Simulation summary

r2SCAN meta-GGA gives a neutral Hf vacancy in HfTaPd6 [P63/mmc] (48-atom cell) a density of states within about 0.4 eV of the Fermi energy of 0.290 states/eV per atom.

HSE06 hybrid DFT gives ZnPd₄Sr₂P₃ [C222, No. 21] a density of states within about 0.4 eV of the Fermi energy of 0.355 states/eV per atom.

HSEsol predicts that BiAl₂Pd₉ [P4/mmm, No. 123] has a density of states within about 0.4 eV of the Fermi energy of 0.401 states/eV per atom.

AM05 gives Hf substituting for Y in Y2CoIn8 [Cmmm] (1 in 6) a density of states within about 0.4 eV of the Fermi energy of 0.422 states/eV per atom.